first transition state in the aqueous cleavage of the In-O bond of In(OH)2(H2O)-OSi(OH)3 (a cluster model of a silicate of In) by HCl, 3 further explicit waters, etchant at 1 mol/L, its parts already together, a path on which the metal first binds the new group; at this point: In-Cl forms by B3LYP-D4/C-PCM -> In–O(leaving group) distance 2.085 Å, magnitude of the unstable-mode frequency 64 cm⁻¹, length of the partially formed In-Cl bond 3.013 Å, angle between the forming bond and the leaving-group bond 87 deg